Calculated properties

r2SCAN+D3(BJ)-ATM+SOC gives Mg substituting for In in BaAuIn2Ge in I4mm (1 in 10) (remark: doubtful: it includes the strain energy of another functional's geometry) a substitution energy of -0.17 eV.